First-principles data

Formula & Symmetry & Theory & Result \\
\hline
CsSrVF₆ & Imma, no. 74 & r2SCAN+U & average vanadium spin moment with its induced spin polarisation included 2 μB \\
V4CrFe & P4/mmm & r2SCAN & V_zz(Cr) 0.20 ×10²¹ V/m²; Cr quadrupolar asymmetry parameter η_Q 0.00; size of the Cr NMR quadrupolar coupling C_Q 0.718 MHz; frequency of the uppermost Cr NQR line 0.359 MHz; V_zz(Fe) -2.75 ×10²¹ V/m²; Fe quadrupolar asymmetry parameter η_Q 0.00 \\